SCAN run on tetragonal TaNiAl2 in I-4m2, #119, -4.5% [001] uniaxial strain, lateral dimensions fixed finished: density of states within about 0.2 eV of the Fermi energy = 0.719 states/eV per atom, avg. Fermi velocity vF = 3.301 10⁵ m/s
DFT (PBE) run on monoclinic Ti3Se2O4 in C2, #5, biaxial ε∥ = -1.5%, (001) plane finished: V/N = 24.9 Å³ per atom
DFT (PBEsol) run on thenardite (Na2SO4), under biaxial strain of +3% in the (001) plane, other dimensions fixed (remark: doubtful) finished: mh* (harmonic average over directions) = 7.172 m_0
DFT (PBEsol) run on rhombohedral ZnGeN2 in R-3m, #166, biaxial ε∥ = +1%, (10-10) plane finished: E_strain = 2.528 meV atom⁻¹, mean biaxial stress (tension positive) = 4.228 GPa
DFT (PBE) run on GeSiO4 in Cmmm, on the lattice of ZrSiO4 finished: Hill shear modulus = 74.57 GPa, Hill Young's modulus EH = 163.0 GPa
HSE06 hybrid DFT run on RuFeBr6, 2D slab, both in-plane lattice constants changed by +0.8% (remark: doubtful) finished: largest single-site spin moment (m_max) = 3.993 μB
DFT (PBE) run on tetragonal ordered Sn0.125Si0.375Ge0.5 in P-4m2, #115, uniaxial [001] strain of -0.8% (remark: doubtful: the gap is so narrow that the bands may be inverted) finished: electron band mass = 0.29 m_0
DFT (PBEsol) run on rhombohedral CuInTe2 in R-3m, #166 (remark: doubtful) finished: cell length c = 20.23 angstrom
PW91 run on W3Ag in Cmmm, at 4.5 GPa finished: density of states within about 0.2 eV of the Fermi energy = 0.608 states/eV per atom, avg. Fermi velocity vF = 5.465 10⁵ m/s
DFT (PBEsol) run on zinc-blende Si0.5Ge0.5, +2% [111] uniaxial strain, lateral dimensions fixed finished: lowest Γ-point phonon frequency excluding acoustic modes (imaginary reported as negative) = 396.4 cm^-1
PBE+D4 run on trigonal Al4Te2SeS in P3m1, #156, at the lattice parameters of Ga4Te2SeS finished: theoretical smallest direct gap = 0.932 eV
PW91 run on trigonal ordered Cd0.5Zn0.5S in P3m1, #156, +3% [11-20] uniaxial strain, lateral dimensions fixed finished: electron band mass = 0.14 m_0
PBE+D3(BJ) run on Ti2S3Se in P3m1, on the lattice of Zr2S3Se finished: mean nearest-neighbor separation = 2.497 angstrom, ⟨dNN⟩ (Ti site, 6-fold coordination) = 2.511 angstrom
r2SCAN meta-GGA run on MnBiBO4 in Cmce finished: largest single-site spin moment (m_max) = 4.490 μB
DFT (PBE) run on Ge3Si3N8 in R-3m, +1% biaxial strain in the (0001) plane (remark: doubtful) finished: electron band mass = 0.32 m_0
DFT (PBEsol) run on Sc2Sb2S3Te2Se, 2D slab (remark: doubtful) finished: electron affinity χ = 3.81 eV